| Compound | System | Theory | Restoring force on F at 64.56 fs [eV/Å] | Restoring force on F at 81.06 fs [eV/Å] |
|---|---|---|---|---|
| (100)-oriented Si0.5Ge0.5 (2×1 reconstruction, starting termination of one H per dimer atom, subsequent HF uptake of 0.8 nm⁻²) | recoil ejection of F from the surface, one trajectory with 8.212 eV imparted along the outward normal to F lying 0.76 Å below the uppermost atom and held to the surface by 1 F-Si bond, 1.22 nm² surface cell at 0 K | r2SCAN molecular dynamics | 0.42 | 0.20 |